Calculated properties

Compound, Symmetry, Theory, Remark, ΔE_f [eV atom⁻¹], observed
C4 Ta1 Zr3, Pm-3m, MACE-MPA-0 (machine-learned potential), -, -0.83, -
LiSrSb, Pnma, TPSS, doubtful: it includes the strain energy of another functional's geometry, -1.02, -
ScInGaAlS6, R3, PBE, -, -0.96, -
Al1 Ga1 O12 Sr4 Ta2, P4/m, r²SCAN, doubtful: it includes the strain energy of another functional's geometry, -3.16, -
Al2 As2 Ga1 Sb1, Cm, PET-OMAD-S (machine-learned potential), -, -0.28, -
Ge2 Si4 W3, Fmm2, PBEsol, -, -0.29, -
Ge2 Se1 Sn1 Te2, P3m1, PET-OMat-S (machine-learned potential), -, -0.21, -
Zn5SeTe4, R3m, r²SCAN, -, -0.61, -
Se4 Sn1 Ti1, Pmn21, rVV10, -, -0.64, -
TaWMo2, Cmm2, PBE, -, -0.06, -
CdS, P63/mmc, r2SCAN+D3(BJ), doubtful: it includes the strain energy of another functional's geometry, -0.72, "CdS (P63mc): formation enthalpy = -161.9 kJ/mol (single crystal, 298 K)"
Ta2NbCN2, Amm2, PBEsol, -, -1.03, -
As1 Bi1 Cd5 P2 Zn1, Amm2, PBEsol, -, 0.08, -
LuTaS2Se2, Pm, PBE+D3(BJ), -, -1.26, -
Hf1 O4 W1, P-1, PBE, -, -2.43, -
InGa4As2P3, P1, PET-OMat-S+D3(BJ) (machine-learned potential), -, -0.31, -
Ge3 Si5 Sn6, Cm, PBE, -, 0.12, -
C3 Ta2 V1, I4/mmm, RPBE, doubtful: it includes the strain energy of another functional's geometry, -0.57, -
ordered MoS0.5Se1.5, Pmn21, PBE+D3(BJ), -, -0.76, -
ordered PtGe0.5Si0.5, Pmn21, PET-OMAD-S (machine-learned potential), -, -0.62, -
K2 Sn1 Te3, Cmce, AM05, doubtful: it includes the strain energy of another functional's geometry, -0.72, -
N3 Ta1 W2, P-6m2, PBEsol, -, -0.64, -
Hf1 Pt1 Si1, F-43m, PET-OMAD-S (machine-learned potential), -, -1.05, -
GaAlNP, R3m, PBE, doubtful: it includes the strain energy of another functional's geometry, -0.18, -